Within r²SCAN, TiCr<sub>3</sub>Cu<sub>2</sub>Se<sub>8</sub> (space group #166) is found to have a formation enthalpy of -0.82 eV atom⁻¹.